compound, symmetry, functional, remark, mixing energy relative to CaRh3GaGe and CaRh3SnGe in the P-6m2 structure [meV/atom]
Ca2Rh6GaSnGe2, P-6m2, hybrid DFT (HSE06), doubtful: the cell and its end members may not have kept one structure, 3.136